With PBEsol, we obtain for Hf₃Pt₂FeAl₃ (space group #189) a spin polarization around the Fermi energy of -0.07 % and a largest on-site spin moment of 0.955 Bohr magnetons.
With SCAN+rVV10, we obtain for Ba₂NiP₂ (space group #139) (under 3 GPa) a spin polarization around the Fermi energy of -66.53 % and a largest on-site spin moment of 0.977 Bohr magnetons.
With PBEsol, we obtain for Fe₂AlGe (space group #42) (ferromagnetic) (remark: doubtful) a spin polarization around the Fermi energy of -7.06 %.
With PBEsol, we obtain for Gd3S2F4 (space group I4/mmm) (-1.5% uniaxial strain along [001]) a spin polarization around the Fermi energy of -97.80 %, a largest on-site spin moment of 6.752 Bohr magnetons, a strain energy of 1.294 meV/atom and an applied uniaxial stress (σ > 0 for tension) of -1.752 GPa.
Calculations on NdZnAl (space group #189) with v2-sregTM yield a spin polarization around the Fermi energy of 70.48 % and a largest on-site spin moment of 3.179 Bohr magnetons.
With HSE06, we obtain for Ru₃CoAgAl₄ (space group #42) (ε_biax = +3.6% in the (001) plane, all other strains zero) a spin polarization around the Fermi energy of -19.21 % and a largest on-site spin moment of 2.409 Bohr magnetons.
With MS-B86bl, we obtain for Cs₂VCl₅Br (space group #107) a spin polarization around the Fermi energy of 100 % and a largest on-site spin moment of 1.102 Bohr magnetons.
With HISS, we obtain for PuSi₃ (space group #221) (remark: not the ground state) a spin polarization around the Fermi energy of 1.09 % and a largest on-site spin moment of 4.774 Bohr magnetons.
Calculations on FeIr3 (space group P63/mmc) (on the lattice of MoIr3) with r²SCAN yield a spin polarization around the Fermi energy of 47.95 % and a largest on-site spin moment of 3.236 Bohr magnetons.
With r²SCAN, we obtain for FeCo₂Ga₃ (space group #123) a spin polarization around the Fermi energy of -8.64 % and a largest on-site spin moment of 1.944 Bohr magnetons.
Calculations on RbTiBr₃ (space group #194) (ε_biax = -2.4% in the (11-20) plane, all other strains zero) with OFR2 (remark: doubtful) yield a spin polarization around the Fermi energy of 76.84 %.
With PBEsol, we obtain for NpAu₂Ge₂ (space group #139) (remark: not the ground state) a spin polarization around the Fermi energy of 87.53 % and a largest on-site spin moment of 3.877 Bohr magnetons.